DFT results

ZnO with 25% cation-site Cd doping in the layered-hexagonal (h-BN-type) phase, layers held planar (clamped to the wurtzite phase's (0001) plane at 0% biaxial strain, one quasi-random Zn36Cd12O48 cell) was studied in r2SCAN+rVV10, where its volume per cation site equals 22.81 Å³, its c/a ratio equals 1.440 and its mean in-plane stress (positive if tensile) equals -13.1 GPa.
Within HSE06, Co on Si's site in Si2N2O in Cmc21 (charge 0, spin 5/2, about C1 symmetry, nucleus: N with 2 Si at 1.70 to 1.71 Å and 1 Co at 1.83 Å, 1.83 Å from the atom with the most spin) is found to have an isotropic ¹⁴N hyperfine coupling a of 9.29 MHz, an axial ¹⁴N hyperfine coupling b (A∥ = a + 2b) of -1.86 MHz, a quadrupole coupling eQVzz/h of ¹⁴N of -0.70 MHz, a field-gradient asymmetry η of 0.33, a net spin on the atom (in its Voronoi cell) of 0.370 electrons and a net s spin on the atom (in its PAW sphere) of 0.020 electrons.
Within LDA, antipolar orthorhombic Pbca HfO2 with a gadolinium cation fraction of 6.25% and a compensating oxygen-vacancy concentration of 1.56% of O sites (clamped to the polar phase's (001) plane at -1% biaxial strain, in its own lowest orientation, one quasi-random Hf30Gd2O63 cell) (remark: not checked against measurements) is found to have a shortest edge of the pseudocubic cell of 4.946 Å, a middle edge of the pseudocubic cell of 5.060 Å and a longest edge of the pseudocubic cell of 5.147 Å.
Within r2SCAN+rVV10 on r2SCAN geometries, the recoil ejection of Br from the surface of initially bare Ge(100), with buckled dimers (p(2×2)), then modified (added HBr: 4.7 per nm²) (kick along the outward normal to the Br atom, which has 1 Br-Ge bond to the surface and is outermost, 1.28 nm² cell at 0 K) (remark: the same calculation in r2SCAN missed its lab check on differences between elements' cohesive energies) is found to have a frozen-atom removal energy (to take neutral Br far away with every atom frozen) of 3.44 eV.
Within r2SCAN, the Sr(Hf)–Ti(Hf) pair in hafnia (HfO2) in Pca2_1 (in its lowest form at each charge) (remark: not checked against measurements) is found to have a relaxation volume (charge -2, Fermi level at the valence band top) of 11.5 Å³, a relaxation volume (charge -2, Fermi level at the conduction band bottom) of 7.9 Å³, a slope of the formation energy with tensile biaxial strain in the (001) plane (charge -2, Fermi level at the valence band top) of -200 meV/% and a slope of the formation energy with tensile strain under uniaxial stress along [100] (charge -2, Fermi level at the valence band top) of -34 meV/%.
Within r2SCAN, an O atom (bonded to 2 In, 1 Ga and 1 Zn; 3.69 Å from the defect) at interstitial H (charge +1; as a hydroxyl; nearest metals Zn at 2.5 Å, Zn at 2.6 Å, In at 2.8 Å, In at 2.8 Å and In at 3.2 Å) in amorphous indium gallium zinc oxide with an atomic ratio of In:Ga:Zn = 2:1:2 (remark: such values missed their lab check; a learned potential made the glass; includes a lasting rearrangement of the glass; the sign means little, as η is near 1) is found to have a quadrupole coupling C_Q of ¹⁷O of 2.12 MHz and a field-gradient asymmetry η of 0.92.
the gas-phase protolysis SiH3N(CH3)2 + CH3C(O)OH → SiH3OC(CH3)(O) + HN(CH3)2 was studied in r2SCAN-D4//ωB97X-D3(BJ) (remark: the same calculation in ωB97M-V missed its lab check on activation energies; the saddle lies below the separated products), where its activation enthalpy at 298 K (from separated reactants, singlet path) equals -37.7 kJ/mol.
Within r2SCAN, platinum dialuminide (PtAl2) in Fm-3m (fluorite-type structure, in hydrostatic tension) is found to have a triaxial modulus 3B (three times the bulk modulus) of 427 GPa.
grain boundary diffusion of Zn in bcc Mo along the Σ5(210)[001] symmetric tilt boundary was studied in PBEsol (remark: the same calculation in r2SCAN missed its lab check; may depend on the cell's width), where its activation energy including any defect formation (along [001]) equals 2.64 eV, its activation energy including any defect formation (along [1-20]) equals 3.42 eV, its activation energy in the easiest direction minus the bulk's equals -1.54 eV and its activation energy in the easiest direction minus the bulk's, plus the segregation energy equals -2.10 eV.
Within r2SCAN+rVV10//rev-vdW-DF2, the reaction Rh(acac)(CO)2* → Rh(acac)(CO)* + CO* on Rh(111) precovered with 11.4 Al per nm² (1.57 nm² cell, acac: acetylacetonate) (remark: the same calculation in rev-vdW-DF2 missed its lab check on clean surfaces' barriers; the layer has a lower arrangement that the search missed; the surface itself rearranges; the search may have missed a lower arrangement of the layer; the slab's lower magnetic state isn't used; it binds differently on the clean surface) is found to have an energy of the transition state less that on the clean surface, both relative to the gas of -0.31 eV.
Ni(Si) in silicon (Si) (charge -1, 1 unpaired electron) was studied in r2SCAN (remark: rough, as its electronic state depends on the k-points; sensitive to a small gap between the defect's levels), where its stretching force constant between Ni and Si (the 2 nearest Si) equals 7.8 eV/Å² and its stretching force constant between Ni and Si (the 3rd to 4th nearest Si) equals 6.6 eV/Å².
one Nb-for-Si substitution 0.4 Å deep in TaSi2(10-12) with Si termination was studied in rev-vdW-DF2, where its height of Nb above the clean surface's top atoms equals -0.06 Å, its displacement of Nb from the lattice site equals 0.40 Å, its distance from Nb to the nearest Si equals 2.60 Å, its distance from Nb to the nearest Ta equals 2.76 Å, its Bader charge of Nb equals 0.41 e and its largest displacement of a host atom equals 0.28 Å.
Within r2SCAN+rVV10, the reaction NH3(g) → NH2* + H* (dissociative adsorption; NH2 goes to the Ga atom and H to the N atom) at two bonded surface atoms (bare Ga and bare N) on bare (10-10) face of GaN with −1.5% strain parallel to the surface (1.28 nm² cell) (remark: this method missed its lab check on barriers) is found to have an activation barrier (from the adsorbed state) of 0.89 eV and a transition-state energy (relative to the separated reactants) of -0.82 eV.
The band of the Si-N stretch of NH2 bonded to Hf and Si (3 modes per cell) at the reacting site before the step N-H* + N-Hf(NH2)3* → (N)2Hf(NH2)2* + NH3 (earlier: HfCl4 binds at N-H and loses Cl as HCl, then NH3 replaces the grafted group's Cl with NH2, releasing HCl (three times)) on (0001) surface of β-Si3N4 bearing 6.0 NH2 and 6.0 NH per square nanometer (1.5 nm² cell) was studied in PBEsol (remark: such values missed their lab check in r2SCAN+rVV10), where its harmonic wavenumber (intensity-weighted mean) equals 777 cm-1.
Within ωB97M-V/SMD//B3LYP-D4 with 12 explicit outer waters, the deprotonation of [Hf(C2H3O2)2(OH)2(H2O)2] to [Hf(C2H3O2)2(OH)3(H2O)]⁻ and H⁺ in aqueous solution (ligand, in any protonation state: acetate) (remark: this method missed its lab check; the method's mean absolute error on like measurements is 1.6 log units) is found to have a pKa at 25 °C of 5.5 and a standard Gibbs energy of reaction at 25 °C of 31.3 kJ/mol.
Within optB88-vdW//rev-vdW-DF2, the reaction CH2CH* → CH2* + CH* on Al/Cu-terminated η2-CuAl(001) (axes b < c < a) (remark: not checked against measurements) is found to have a reaction energy (each species adsorbed separately) of 0.02 eV.